DFT (r2SCAN) gives Na2AlRh2O6 [C2/m, No. 12] a volume per atom of 11 A^3/atom.
DFT (r2SCAN) predicts that ScPdIn2 [Cmcm, No. 63] has an EFG V_zz (Sc) of 2.38 ×10²¹ V/m², a scandium electric field gradient (EFG) asymmetry parameter of 0.91, a magnitude of the Sc quadrupole coupling constant of 12.7 MHz, a frequency of the uppermost Sc NQR line of 2.47 MHz, an EFG V_zz (Pd) of 3.38 ×10²¹ V/m² and a palladium electric field gradient (EFG) asymmetry parameter of 0.57.